{"compound": "Mg on Ga's site with added H near the interface of Al2O3 on GaN(0001)", "system": "6.2 Å into the GaN from its (0001) gallium-face interface with Al2O3 (interface 1)", "method": "HSE06", "remark": "one site in one model; not checked against measurements", "binding energy of H relative to a free H atom (positive if bound), charge state 0 before and after binding [eV]": 3.83, "energy released on binding a free H atom when EF lies at the top of the GaN valence band [eV]": 3.83, "BE w.r.t. free H atom (positive = bound, midgap EF in GaN) [eV]": 2.31, "Eb vs. free H atom (EF = Ec of GaN, > 0 if bound) [eV]": 0.71}
{"compound": "ZB GaAs", "system": "Ti on the Ga site, charge 0, spin 1/2, about D2d symmetry, nucleus: Ti with 4 As at 2.51 to 2.52 Å, part of the defect and with the most spin", "method": "r²SCAN on HSE06 geometries", "remark": "transition-metal guests' couplings missed their lab check; much of the isotropic part may be the PAW potential's error; the orbital term is left out, and may be large; in a test radical the isotropic part was over 25% off the all-electron value", "isotropic hyperfine parameter a for ⁴⁷Ti [MHz]": -1.13}
{"compound": "O-site vacancy in 14:1 In:W amorphous oxide (cation atomic ratio)", "system": "averaged across sites", "method": "r²SCAN + transition-state theory", "remark": "a learned potential made the glass; not checked against measurements; leaves out hops that are too fast for the theory, which lowers the mean", "log10(rate/s⁻¹) at T = 100 °C, vacancy migration by the lowest-barrier single hop, charge +2": 4.6, "log10(rate/s⁻¹) at T = 250 °C, vacancy migration by the lowest-barrier single hop, charge +2": 7.0, "log10(rate/s⁻¹) at T = 400 °C, vacancy migration by the lowest-barrier single hop, charge +2": 8.3}
{"compound": "AlSb", "space_group": "F-43m, no. 216", "system": "struck Al lattice atom, E_recoil = 7.57 eV, single run, T = 0 K, N = 144 atoms, CN = 4 (Sb), PKA direction [0.34 0.92 -1], 49° off the PKA→Sb bond vector, impact parameter b = 1.1 Å to Al 4.2 Å ahead", "method": "r²SCAN molecular dynamics", "number of surviving Al vacancies": 1, "number of surviving Sb vacancies": 0.00, "residual misplaced atom count (interstitial, shifted or anti-site)": 1, "number of same-species replacements": 0.00, "final PKA displacement [Å]": 5.2}
{"compound": "wurtzite GaN", "space_group": "P6_3mc, no. 186", "system": "Fe-N pair (Fe(Ga)–N(i)), minimum-energy configuration at every charge state", "method": "HSE06", "remark": "not checked against measurements", "E(0/-) - E_VBM [eV]": 2.57, "pressure coefficient of the (0/-1) transition level relative to the valence band maximum [meV/GPa]": -3, "pressure coefficient of EC − ε(0/-1) [meV/GPa]": 41}
{"compound": "4H-SiC(0001):H (1 ML H on the top Si layer) after substitution of 12.2 H nm⁻² by I", "system": "reaction H(surface) + 1/2 I2(g) → I(surface) + 1/2 H2(g), cell area 0.98 nm²", "method": "HSE06//r²SCAN+rVV10", "remark": "r2SCAN+rVV10 missed its lab check on metals; a rebuilt layer, which a real surface needn't reach; on the hexagonally stacked one of this polytype's two terraces", "mean differential reaction energy over the range from zero to this coverage [eV]": 0.97}
{"compound": "C", "space_group": "Fd-3m, no. 227", "system": "Al substituting for C at the Lomer dislocation, Burgers vector 1/2⟨110⟩, line along ⟨110⟩, glide plane (001), core structure: 5/7 ring, one defect per 10.1 Å of line", "method": "HSE06 on r²SCAN geometries", "remark": "not checked against measurements; the crystal between the cell's cores is strongly sheared", "most stable charge state at the dislocation core with the Fermi level at mid-gap [e]": -1, "lowest-formation-energy charge state in the bulk crystal, EF at midgap [e]": -1, "ε(0/-1) − E_VBM,bulk at the core [eV]": 1.02, "ε(+1/0) − E_VBM in the bulk [eV]": 0.08, "ε(0/-1) − E_VBM in the bulk [eV]": 0.92}
{"compound": "reaction Ru(chd)(CO)3* → Ru(chd)(CO)2* + CO* on Al/Ru-terminated RuAl(110)", "system": "chd: 1,3-cyclohexadiene", "method": "rev-vdW-DF2", "remark": "the barrier may be too low, as DFT didn't follow the whole path", "ruthenium-carbon distance in the activated complex (bond being broken) [Å]": 2.83, "magnitude of the imaginary frequency at the transition state in the rigid-slab approximation [1/cm]": 70, "q_ads(TS), net Bader charge [e]": -2.09, "zero-point energy contribution to the forward activation barrier [eV]": -0.02}
{"compound": "Al4Sb3As", "space_group": "P-43m, no. 215", "system": "Cd on the Al site, ordered alloy, chemical potentials referenced to the elemental phases", "method": "r²SCAN+rVV10 with HSE06 band edges", "remark": "not checked against measurements", "defect formation energy E^f for a mid-gap Fermi level [eV]": 0.78, "stable charge state q at midgap EF [e]": -1}
{"compound": "CoSi2", "space_group": "Fm-3m, no. 225", "system": "free-standing [110] nanowire (d = 1.94 nm), 89-atom Co30Si59 repeat unit, competing spin configuration, largest moment 0.44 μB, sum of moments 1.01 μB", "method": "r2SCAN", "remark": "its moments are unsure", "energy per 89-atom cell relative to the nonmagnetic state [eV]": 0.018}
{"compound": "clean Ru(0001) surface", "system": "band of the symmetric N-C stretch of CH3 bonded to N (one mode per cell) at the reacting site after the step SiMe3* → SiMe2* + Me* (earlier: SiMe3(NMe2) dissociates at its bond to NMe2), simulation cell of 1.0 nm²", "method": "rev-vdW-DF2", "remark": "not checked against measurements; the product may have lower forms", "absolute IR intensity A per cell (E-field perpendicular to the surface) [km/mol]": 4.4}
{"compound": "the aqueous cleavage of the Si-C bond of Si(OH)3-CH2F (a cluster model of a low-k film, as made or after a plasma) by acid hydrolysis with H3O⁺", "system": "3 further explicit waters, etchant at 1 mol/L, associative path", "method": "PBE0-D3(BJ)/SMD//B3LYP-D4", "remark": "this method missed its lab check; probably too high, as the hydronium must stay beside the bond", "G(reactant complex) − G(separated reactants) at 25 °C [kJ/mol]": 22.6, "Gibbs free energy change at 25 °C from the separated reactants to transition state 1 (Si-O bond-forming step) [kJ/mol]": 65.5, "G(adduct intermediate) − G(separated reactants) at 25 °C [kJ/mol]": 58.3, "G(TS2) − ΣG(isolated reactants) for Si–C breaking with 2 H transfers at 25 °C [kJ/mol]": 189.7, "ΔG of the product complex vs. separated reactants (25 °C) [kJ/mol]": -68.3}
{"compound": "SiH2I2/Si-terminated NbSi2(10-12) with an I precoverage of 5.2 nm⁻²", "system": "A = 1.53 nm²", "method": "RPBE//rev-vdW-DF2", "remark": "the same calculation in rev-vdW-DF2 missed its lab check on clean surfaces; the surface itself rearranges", "adsorption energy E_ads (negative = bound) [eV]": 0.42}
{"compound": "Ge–Si bond cleavage in GeH2(SiH3)-SiH3 (a cluster model of SiGe) by OH⁻ in aqueous solution", "system": "1 further explicit water, etchant at 1 mol/L, direct path with no adduct", "method": "ωB97M-V/SMD//B3LYP-D4", "remark": "this method missed its lab check; with so few waters the separated reactants lie too high, so the etchant seems too reactive", "G(reactant complex) − G(separated reactants) at 25 °C [kJ/mol]": 26.5, "Gibbs free energy of the first transition state (Ge-O bond formation and Ge-Si bond cleavage) relative to the separated reactants at 25 °C [kJ/mol]": 83.7, "Gibbs free energy change from the separated reactants to the bond-cleaved intermediate bearing a new group on the central atom at 25 °C [kJ/mol]": 75.8, "G(TS2) − G(separated reactants) for H transfer at 25 °C [kJ/mol]": 96.7, "ΔG of the product complex vs. separated reactants (25 °C) [kJ/mol]": 23.2}
{"compound": "silicon (100)-(2×1) surface with one OH group and one hydrogen atom per dimer and the groups lined up on one side of the row", "system": "band of the Hf-O stretch of O bonded to Hf and Si (mixed with the motion of the slab's own bonds; Si-O stretch of O bonded to Hf and Si; one mode per cell) at the reacting site before the step O-H* + O-HfCl3* → (O)2HfCl2* + HCl (earlier: HfCl4 binds at O-H and loses Cl as HCl), simulation cell of 1.2 nm²", "method": "PBEsol", "remark": "not checked against measurements", "absolute IR intensity A per cell (E-field perpendicular to the surface) [km/mol]": 2.2}
{"compound": "the reaction Si2H6* → SiH3SiH2* + H* on Ir(211) precovered with 12.8 F per nm²", "system": "1.09 nm² cell", "method": "harmonic transition-state theory on r²SCAN+rVV10//rev-vdW-DF2", "remark": "the same calculation in rev-vdW-DF2 missed its lab check on clean surfaces' barriers; the layer rearranges into a higher form than its reference, and a lower one may exist; an adsorbate has partly split; an adsorbed state may be short-lived; the barrier may be too low, as DFT didn't follow the whole path; an earlier saddle may be higher", "log10 of the reverse rate coefficient in s⁻¹ per surface site at 300 °C, for unit coverages of the reacting species": -3.2}
{"compound": "hydroxylated alpha-Al2O3 (0001) carrying 15.3 × 10¹⁴ bridging OH/cm²", "system": "band of the bend of CH bonded to two C and Ru (mixed with the C-C stretch of CH bonded to two C and Ru; umbrella of CH3 bonded to C; the highest in wavenumber of 5 such; 2 modes per cell) at the reacting site after the step O-H* + Ru(EtCp)2 → O-Ru(EtCp)* + EtCpH, simulation cell of 1.4 nm²", "method": "r²SCAN+rVV10", "remark": "the product may have lower forms", "assigned motion's contribution to the vibrational band [%]": 37}
{"compound": "splitting of Ga(OH)2(H2O)-OGa(OH)2(H2O) (model cluster for Ga2O3) at its Ga–O bond by aqueous HF with two etchant molecules taking part", "system": "3 extra explicit H2O, [preassociated etchant] = 1 M, via initial coordination of the entering group to the metal", "method": "ωB97M-V/C-PCM//B3LYP-D4", "remark": "this method missed its lab check; the metal has fewer neighbors than in many solids, so may react far more easily than its film; the metal may hold too few waters; ωB97M-V's barriers on metals are below measured ones; forms with a further bridge, which can be much lower, were left out", "effective activation Gibbs energy at 25 °C (maximum rise above the lowest preceding minimum, reactants included) [kJ/mol]": 43.9, "log10 of the pseudo-first-order Eyring rate constant per bond in s⁻¹ at 25 °C and 1 mol/L preassociated etchant": 5.1}
{"compound": "amorphous In-Ga oxide (In:Ga = 1:2)", "system": "O atom (bonded to 3 Ga; 2.90 Å from the defect) at an O vacancy holding one H (charge -1; as H on metal; the missing O was bonded to 1 In and 2 Ga; nearest metals Ga at 1.7 Å, Ga at 1.9 Å, In at 2.2 Å, In at 3.2 Å and Ga at 3.5 Å)", "method": "LAK on r²SCAN geometries", "remark": "such values missed their lab check; a learned potential made the glass; the structure isn't a minimum in HSE06; metals trap two of the electrons, and in HSE06 such forms are almost never as stable as charge +1", "C_Q (e²qQ/h) of ¹⁷O [MHz]": 5.93}
{"compound": "initially clean W(110) after adsorption of 1.2 N atoms per nm²", "system": "cell area 0.85 nm²", "method": "r²SCAN+rVV10", "remark": "from a provisional projection", "avg. ICOHP (W–W back bonds, intact), before modification, surface W binding 1 added N [eV]": -2.60, "final-state average ICOHP of the unbroken back bonds to W of surface W atoms having 1 added N neighbors [eV]": -2.28}
{"compound": "Al(acac)Cl2* on Al-terminated NiAl(100)", "system": "acac: acetylacetonate", "method": "detailed balance with unit sticking on RPBE//rev-vdW-DF2", "remark": "the same calculation in rev-vdW-DF2 missed its lab check on binding energies; an adsorbate has partly split", "log10 of the rate constant for desorption in s⁻¹ at 200 °C": 3.2, "log10 of the rate constant for desorption in s⁻¹ at 300 °C": 6.0, "log10 of the rate constant for desorption in s⁻¹ at 400 °C": 8.0}
{"compound": "gas-phase conversion of Al(C2H5)(CH3O)2 to Al(CH3O)3 via protonolysis by CH3OH with release of C2H6", "method": "CCSD(T)//ωB97X-D3(BJ)", "remark": "the same calculation in ωB97M-V missed its lab check on activation energies", "ΔH‡(298 K) relative to separated reactants on the singlet surface [kJ/mol]": -11.3}
{"compound": "amorphous mixed oxide of indium, gallium and zinc in the atomic proportions 5:1:3", "system": "O atom (bonded to 2 In and 2 Zn at 1.97 to 2.09 Å), quenched structure 5, no defects", "method": "r²SCAN with semicore states", "remark": "such values missed their lab check; a learned potential made the glass; the sign means little, as η is near 1", "C_Q (e²qQ/h) of ¹⁷O [MHz]": 2.38}
{"compound": "monoclinic ZrO2", "space_group": "P2_1/c, no. 14", "system": "F-F pair (F(O)–F(i)), charge -1, spin 1/2, on the O site with 3 Zr at a mean 2.09 Å, about C1 symmetry, nucleus: Zr with 7 O at 2.07 to 2.32 Å, 3.37 Å from the atom with the most spin", "method": "PBEsol on HSE06 geometries", "remark": "hardly checked against measurements for such a metal; much of the isotropic part may be the PAW potential's error; the isotropic part is numerically unsure by about 3 MHz; the orbital term is left out, and may be large; the isotropic part lacks core polarization", "a_iso(⁹¹Zr) [MHz]": 16.3}